{"formula": "MnWB4", "sg": "Immm", "xc": "MACE-MPA-0 (machine-learned potential)", "highest Gamma-point phonon wavenumber of the calculated cell [cm⁻¹]": 888.7}
{"formula": "CsK2H6N3", "sg": "Cm", "xc": "DFT (PBEsol)", "highest Gamma-point phonon wavenumber of the calculated cell [cm⁻¹]": 3367}
{"formula": "CdHgTe2", "sg": "P-4m2", "xc": "r2SCAN meta-GGA", "highest Gamma-point phonon wavenumber of the calculated cell [cm⁻¹]": 143.6, "formation energy referenced to the F-43m phases of CdTe and HgTe [meV per atom]": 5.049}
{"formula": "CaAlGa3O7", "sg": "P1", "xc": "r2SCAN meta-GGA", "highest Gamma-point phonon wavenumber of the calculated cell [cm⁻¹]": 878.0, "formation energy referenced to the C2/c phases of CaGa4O7 and CaAl4O7 [meV per atom]": 2.296}
{"formula": "Si6GeC5", "sg": "P31m", "xc": "r2SCAN meta-GGA", "highest Gamma-point phonon wavenumber of the calculated cell [cm⁻¹]": 811.8, "formation energy referenced to the P63mc phases of SiC and SiGe [meV per atom]": 228.0}
{"formula": "TiSnO4", "sg": "I41md", "xc": "r2SCAN meta-GGA", "highest Gamma-point phonon wavenumber of the calculated cell [cm⁻¹]": 780.4, "formation energy referenced to the P42/mnm phases of TiO2 and SnO2 [meV per atom]": 41.75}
{"formula": "NaMnSb", "sg": "P4/nmm", "case": "-1% uniaxial strain along [100]", "xc": "MACE-MPA-0 (machine-learned potential)", "highest Gamma-point phonon wavenumber of the calculated cell [cm⁻¹]": 181.2, "strain energy per atom [meV per atom]": 0.310, "stress along the uniaxial loading direction (positive for tension) [GPa]": -0.372}
{"formula": "KTiF2Br2", "sg": "P4/mmm", "xc": "SevenNet-0 (machine-learned potential)", "highest Gamma-point phonon wavenumber of the calculated cell [cm⁻¹]": 384.9}